{"formula": "trigonal Fe3Ni2Pt", "sg": "No. 156", "xc": "PBE", "net magnetic moment μ [μ_B/atom]": 1.65}